Calculated properties

r²SCAN+rVV10 predicts that a top Hf atom (originally bonded to 4 O and 3 Cl) carrying 4 CH3 (the surface has 4 Cl fewer) on Cl-covered monoclinic HfO₂(1̄11), 9.2 Cl atoms/nm² (1.31 nm² cell) (remark: includes the strain of a crowded layer) has a Hf Bader charge of 2.38 e, a combined Bader charge of the ligands of -2.26 e, an outward displacement of the Hf atom of 2.68 Å, a shortest Hf-surface bond distance, d_min of 2.13 Å and a number of bonds anchoring the hafnium atom to the surface that remain of 1.